Calculated properties

crystal	symmetry	system	method	remark	substitution energy [eV]
BaNi4O8	R-3m	Sn dopant on a Ni site (Sn_Ni) (site 1 of 2), site fraction 1/8	OFR2	doubtful: it includes the strain energy of another functional's geometry	-1.65
ordered Cs0.2Rb0.8I	R-3m	Tl dopant on a Rb site (Tl_Rb) (site 2 of 2), site fraction 1/12	PET-OMat-S+D3(BJ) (machine-learned potential)	-	1.79
Mn2CoAl	F-43m	Pt dopant on an Al site (Pt_Al), site fraction 1/8	PET-OMat-S (machine-learned potential)	-	1.57
Al6PAs5	C222	Sb dopant on an As site (Sb_As) (site 1 of 3), site fraction 1/10	r²SCAN	-	1.01